First-principles data

amorphous In-Ga oxide (In:Ga = 3:1), In atom (with a share of the trapped electrons; neighbours O at 2.11, 2.16 and 2.19 Å; nearest metal In at 2.77 Å; 4.14 Å from the defect) at interstitial H (charge -1; as a hydroxyl; nearest metals In at 2.4 Å, In at 2.5 Å, In at 2.6 Å, Ga at 2.9 Å and In at 2.9 Å) by LAK ΔSCF on r²SCAN geometries (remark: not checked against measurements; a learned potential made the glass; it may ionize in a larger cell; metals trap two of the electrons, and in HSE06 such forms are almost never as stable as charge +1; without the cell's charged background, about 0.2 eV higher per unit of positive charge) -> core-level In 3d binding-energy shift (relative to its element's mean in the defect-free film) -0.58 eV
amorphous 5:1:3 indium-gallium-zinc oxide, In atom (with a share of the trapped electrons; neighbours O at 2.10, 2.23 and 2.26 Å; nearest metal Zn at 2.55 Å; 2.17 Å from the defect) at an O vacancy holding one H (charge -1; as H on metal; the missing O was bonded to 2 In, 1 Ga and 1 Zn; nearest metals Ga at 2.0 Å, In at 2.2 Å, In at 2.2 Å, Zn at 2.3 Å and In at 3.4 Å) by LAK ΔSCF on r²SCAN geometries (remark: not checked against measurements; a learned potential made the glass; it may ionize in a larger cell; metals trap two of the electrons, and in HSE06 such forms are almost never as stable as charge +1; without the cell's charged background, about 0.2 eV higher per unit of positive charge) -> core-level In 3d binding-energy shift (relative to its element's mean in the defect-free film) -0.51 eV
amorphous ternary oxide containing indium and gallium in a mole ratio of 1 to 5, random atom, defectless by LAK ΔSCF on r²SCAN geometries (remark: not checked against measurements; a learned potential made the glass) -> core-level In 3d binding-energy shift (relative to its element's mean in the defect-free film, highest of 4 sites) 0.39 eV, scatter (1σ) of the core-level In 3d binding-energy shift (over 4 sites) 0.35 eV, core-level O 1s binding-energy shift (relative to its element's mean in the defect-free film, mean over 16 sites) -0.08 eV, core-level O 1s binding-energy shift (relative to its element's mean in the defect-free film, lowest of 16 sites) -0.87 eV, core-level O 1s binding-energy shift (relative to its element's mean in the defect-free film, highest of 16 sites) 0.77 eV, scatter (1σ) of the core-level O 1s binding-energy shift (over 16 sites) 0.40 eV
glassy InGaZnO<sub>4</sub>, In atom (with a share of the trapped electrons; neighbours O at 2.11, 2.15, 2.18, 2.35 and 2.38 Å; nearest metal Zn at 2.71 Å; 1.97 Å from the defect) at an O vacancy (charge 0; the missing O was bonded to 3 In and 1 Zn; nearest metals Zn at 1.6 Å, In at 2.0 Å, In at 2.3 Å, In at 2.5 Å and Zn at 3.0 Å) by HSE06 ΔSCF on r²SCAN geometries (remark: not checked against measurements; a learned potential made the glass) -> core-level In 3d binding-energy shift (relative to its element's mean in the defect-free film) -0.52 eV
amorphous In-Ga-Zn oxide (In:Ga:Zn = 1:3:2), In atom (with a share of the trapped electrons; neighbours O at 2.12, 2.15 and 2.23 Å; nearest metal Ga at 2.67 Å; 1.44 Å from the defect) at an O vacancy (charge 0; the missing O was bonded to 2 In, 1 Ga and 1 Zn; nearest metals In at 1.4 Å, Ga at 1.6 Å, In at 2.5 Å, Zn at 2.6 Å and Ga at 3.7 Å) by LAK ΔSCF on r²SCAN geometries (remark: not checked against measurements; a learned potential made the glass) -> core-level In 3d binding-energy shift (relative to its element's mean in the defect-free film) -0.01 eV
amorphous Al2O3 on amorphous In3GaZn2O8, In atom (bonded to 4 O at 2.03 to 2.17 Å; 4.4 Å into the amorphous In3GaZn2O8 from the interface) in a stack by PBEsol ΔSCF on HSE06 geometries (remark: atoms' shifts narrowly missed their lab check; one small model of the interface) -> core-level In 3d binding-energy shift (relative to the mean line inside the amorphous In3GaZn2O8) 0.54 eV, initial-state part of the In 3d shift (relative to the mean line inside the amorphous In3GaZn2O8) 0.54 eV, final-state (screening) part of the In 3d shift (relative to the mean line inside the amorphous In3GaZn2O8) 0.00 eV
amorphous In-Ga oxide (In:Ga = 2:1), In atom (neighbours O at 2.12, 2.16, 2.16, 2.19, 2.29 and 2.39 Å; nearest metal Ga at 3.13 Å; 2.61 Å from the defect) at interstitial H (charge +1; as a hydroxyl; nearest metals In at 2.4 Å, In at 2.6 Å, In at 2.7 Å, In at 2.7 Å and Ga at 2.9 Å) by r²SCAN ΔSCF (remark: not checked against measurements; a learned potential made the glass; without the cell's charged background, about 0.2 eV higher per unit of positive charge) -> core-level In 3d binding-energy shift (relative to its element's mean in the defect-free film) 0.31 eV
amorphous In-Ga-Zn oxide (In:Ga:Zn = 3:1:1), In atom (with a share of the trapped electrons; neighbours O at 2.15, 2.19, 2.27 and 2.31 Å; nearest metal In at 2.78 Å; 1.77 Å from the defect) at an O vacancy holding one H (charge -1; as H on metal; the missing O was bonded to 3 In; nearest metals In at 1.8 Å, In at 2.0 Å, In at 2.5 Å, Zn at 2.6 Å and In at 3.6 Å) by LAK ΔSCF on r²SCAN geometries (remark: not checked against measurements; a learned potential made the glass; metals trap two of the electrons, and in HSE06 such forms are almost never as stable as charge +1; without the cell's charged background, about 0.2 eV higher per unit of positive charge) -> core-level In 3d binding-energy shift (relative to its element's mean in the defect-free film) -0.28 eV
amorphous ternary oxide containing indium and zinc in a mole ratio of 5 to 1, In atom (with a share of the trapped electrons; neighbours O at 2.16, 2.19 and 2.25 Å; nearest metal In at 3.01 Å; 1.9 Å from the defect) at an O vacancy (charge 0; the missing O was bonded to 3 In; nearest metals In at 1.9 Å, In at 2.5 Å, In at 2.5 Å, In at 3.1 Å and In at 3.3 Å) by r²SCAN ΔSCF (remark: not checked against measurements; a learned potential made the glass; it may ionize in a larger cell) -> core-level In 3d binding-energy shift (relative to its element's mean in the defect-free film) -0.34 eV
amorphous 4:1:1 indium-gallium-zinc oxide, metal with a share of the trapped electrons at an O vacancy (charge 0) by LAK ΔSCF on r²SCAN geometries (remark: not checked against measurements; a learned potential made the glass; some sites may ionize in a larger cell; some sites aren't minima in HSE06; some sites include a lasting rearrangement of the glass) -> core-level In 3d binding-energy shift (relative to its element's mean in the defect-free film, mean over 16 sites where that is In) -0.33 eV, core-level In 3d binding-energy shift (relative to its element's mean in the defect-free film, lowest of 16 sites where that is In) -0.64 eV, core-level In 3d binding-energy shift (relative to its element's mean in the defect-free film, highest of 16 sites where that is In) 0.02 eV, scatter (1σ) of the core-level In 3d binding-energy shift (over 16 sites where that is In) 0.22 eV, core-level In 3d binding-energy shift (relative to its element's mean in the defect-free film, mean over the 11 sites where it's bonded to 4 O) -0.39 eV, core-level In 3d binding-energy shift (relative to its element's mean in the defect-free film, mean over the 3 sites where it's bonded to 5 O) -0.16 eV
amorphous ternary oxide containing indium and zinc in a mole ratio of 1 to 3, In atom (with a share of the trapped electrons; neighbours O at 2.13, 2.25, 2.25 and 2.27 Å; nearest metal Zn at 2.70 Å; 4.24 Å from the defect) at interstitial H (charge -1; as a hydroxyl; nearest metals Zn at 2.2 Å, Zn at 2.3 Å, In at 2.5 Å, In at 2.6 Å and In at 2.6 Å) by HSE06 ΔSCF on r²SCAN geometries (remark: not checked against measurements; a learned potential made the glass; it may ionize in a larger cell; metals trap two of the electrons, and in HSE06 such forms are almost never as stable as charge +1; includes a lasting rearrangement of the glass; without the cell's charged background, about 0.2 eV higher per unit of positive charge) -> core-level In 3d binding-energy shift (relative to its element's mean in the defect-free film) -0.30 eV
bixbyite In2O3 [Ia-3], vacancy of O next to a vacancy of O, charge +2, atom: In with 4 O at 2.22 to 2.29 Å, 2.0 Å from the defect by PBEsol ΔSCF on r²SCAN geometries (remark: such values missed their lab check, which had only other elements; less sure, as charge may have moved towards the hole) -> core-level In 3d binding-energy shift (relative to the same site in the perfect crystal) 0.43 eV, core-level In 3d binding-energy shift (relative to the mean over In's sites in the perfect crystal) 0.44 eV
amorphous In-Ga-Zn oxide (In:Ga:Zn = 10:1:1), In atom (neighbours O at 2.08, 2.13, 2.13 and 2.13 Å; H at 1.83 Å; nearest metal In at 3.07 Å; 1.83 Å from the defect) at an O vacancy holding one H (charge +1; as H on metal; the missing O was bonded to 3 In; nearest metals In at 2.0 Å, In at 2.3 Å, In at 2.4 Å, In at 3.1 Å and In at 3.6 Å) by HSE06 ΔSCF on r²SCAN geometries (remark: not checked against measurements; a learned potential made the glass; without the cell's charged background, about 0.2 eV higher per unit of positive charge) -> core-level In 3d binding-energy shift (relative to its element's mean in the defect-free film) 0.15 eV
amorphous In-Ga-Zn oxide (In:Ga:Zn = 1:1:4), In atom (with a share of the trapped electrons; neighbours O at 2.10, 2.11, 2.13 and 2.25 Å; nearest metal Zn at 2.63 Å; 2.04 Å from the defect) at an O vacancy holding one H (charge -1; as H on metal; the missing O was bonded to 1 In and 3 Zn; nearest metals Zn at 1.6 Å, Zn at 1.8 Å, In at 2.0 Å, Zn at 2.1 Å and Zn at 3.5 Å) by HSE06 ΔSCF on r²SCAN geometries (remark: not checked against measurements; a learned potential made the glass; it may ionize in a larger cell; metals trap two of the electrons, and in HSE06 such forms are almost never as stable as charge +1; without the cell's charged background, about 0.2 eV higher per unit of positive charge) -> core-level In 3d binding-energy shift (relative to its element's mean in the defect-free film) -0.66 eV
amorphous 4:2:3 indium-gallium-zinc oxide, nearest metal to an H on metal at an O vacancy holding one H (charge -1; with two electrons trapped on metals) by r²SCAN ΔSCF (remark: not checked against measurements; a learned potential made the glass; without the cell's charged background, about 0.2 eV higher per unit of positive charge; most sites may ionize in a larger cell; some sites include a lasting rearrangement of the glass; most sites are probably less stable than at charge +1) -> core-level In 3d binding-energy shift (relative to its element's mean in the defect-free film, mean over 5 sites where that is In) 0.14 eV, core-level In 3d binding-energy shift (relative to its element's mean in the defect-free film, lowest of 5 sites where that is In) -0.28 eV, core-level In 3d binding-energy shift (relative to its element's mean in the defect-free film, highest of 5 sites where that is In) 0.53 eV
amorphous SiO2 on amorphous InGaZnO4, In atom (bonded to 4 O at 1.95 to 2.20 Å; 3.1 Å from the defect's centre; 0.7 Å into the amorphous SiO2 from the interface) at an O vacancy with added H (charge +3; 1.2 Å into the amorphous InGaZnO4 from the interface) in a stack by r²SCAN ΔSCF on HSE06 geometries (remark: atoms' shifts narrowly missed their lab check; one small model of the interface; includes a wider rearrangement of the stack; atoms move off their sites; the passivant doesn't stay bonded at the defect; a final state kept from drawing electrons into an empty level) -> core-level In 3d binding-energy shift (relative to the same atom without the defect) 1.52 eV